orthorhombic ScNaK2O3 (Cmme, No. 67) by r2SCAN + spin-orbit coupling -> valence-band spin splitting 0.00 meV, k-linear spin-splitting coefficient of the valence band 0.00 eV Å, CB spin splitting 0.00 meV, linear spin-splitting coefficient of the conduction band 0.00 eV Å
Ba4Zr3TiO12 (I4mm) by r2SCAN + spin-orbit coupling -> valence-band spin splitting 0.00 meV, split-off gap in the conduction band 0.052 eV, CB spin splitting 0.00 meV
BaHfS3 (R-3c) by r2SCAN + spin-orbit coupling -> valence-band spin splitting 0.00 meV, k-linear spin-splitting coefficient of the valence band 0.00 eV Å, split-off gap in the conduction band 0.22 eV, CB spin splitting 0.00 meV, linear spin-splitting coefficient of the conduction band 0.00 eV Å
tetragonal LaPS4 (I4_1/acd, No. 142) by r2SCAN + spin-orbit coupling -> valence-band spin splitting 0.00 meV, k-linear spin-splitting coefficient of the valence band 0.00 eV Å, CB spin splitting 0.00 meV, linear spin-splitting coefficient of the conduction band 0.00 eV Å
tetragonal Cu2NaPSe4 (I-42m, No. 121) by r2SCAN + spin-orbit coupling -> valence-band spin splitting 4 meV, k-linear spin-splitting coefficient of the valence band 0.12 eV Å, CB spin splitting 0.00 meV
triclinic C11H12O5N2 (P1, No. 1) by r2SCAN + spin-orbit coupling -> valence-band spin splitting 0.00 meV, CB spin splitting 0.00 meV
monoclinic PaCa2Na3Se6 (C2/m, No. 12) by r2SCAN + spin-orbit coupling -> valence-band spin splitting 0.00 meV, k-linear spin-splitting coefficient of the valence band 0.00 eV Å, CB spin splitting 0.00 meV, linear spin-splitting coefficient of the conduction band 0.00 eV Å
NaAgHgCl4 (Imma) by r2SCAN + spin-orbit coupling -> valence-band spin splitting 0.00 meV, k-linear spin-splitting coefficient of the valence band 0.00 eV Å, CB spin splitting 0.00 meV, linear spin-splitting coefficient of the conduction band 0.00 eV Å
rhombohedral Cu3AgO2 (R-3m, No. 166) by r2SCAN + spin-orbit coupling -> valence-band spin splitting 0.00 meV, k-linear spin-splitting coefficient of the valence band 0.00 eV Å, CB spin splitting 0.00 meV, linear spin-splitting coefficient of the conduction band 0.00 eV Å
rhombohedral LaSb5O12 (R-3m, No. 166) by r2SCAN + spin-orbit coupling -> valence-band spin splitting 0.00 meV, k-linear spin-splitting coefficient of the valence band 0.00 eV Å, CB spin splitting 0.00 meV, linear spin-splitting coefficient of the conduction band 0.00 eV Å
triclinic C14H15BrN2O (P-1, No. 2) by r2SCAN + spin-orbit coupling -> valence-band spin splitting 0.00 meV, k-linear spin-splitting coefficient of the valence band 0.00 eV Å, CB spin splitting 0.00 meV, linear spin-splitting coefficient of the conduction band 0.00 eV Å
monoclinic ZnMg2O3 (Cc, No. 9) by r2SCAN + spin-orbit coupling -> valence-band spin splitting 0.00 meV, CB spin splitting 0.00 meV
trigonal Sn2ZrBa3O9 (P-3m1, No. 164) by r2SCAN + spin-orbit coupling -> valence-band spin splitting 0.00 meV, k-linear spin-splitting coefficient of the valence band 0.00 eV Å, CB spin splitting 0.00 meV, linear spin-splitting coefficient of the conduction band 0.00 eV Å
triclinic C24H22N4O6 (P-1, No. 2) by r2SCAN + spin-orbit coupling -> valence-band spin splitting 0.00 meV, k-linear spin-splitting coefficient of the valence band 0.00 eV Å, CB spin splitting 0.00 meV, linear spin-splitting coefficient of the conduction band 0.00 eV Å
2H-CuScO2 (P63/mmc) by r2SCAN + spin-orbit coupling -> valence-band spin splitting 0.00 meV, k-linear spin-splitting coefficient of the valence band 0.00 eV Å, CB spin splitting 0.00 meV, linear spin-splitting coefficient of the conduction band 0.00 eV Å
C2H7K2NO13V2 (P-1) by r2SCAN + spin-orbit coupling -> valence-band spin splitting 0.00 meV, k-linear spin-splitting coefficient of the valence band 0.00 eV Å, CB spin splitting 0.00 meV, linear spin-splitting coefficient of the conduction band 0.00 eV Å